We ran GGA-PBE on P₂Re₂Ta in P6₃/mmc and found that its volume is 15 Å³/atom.
When Cl₆LiNaV₂ in P312 is calculated with r2SCAN+U, the volume is 21 Å³/atom.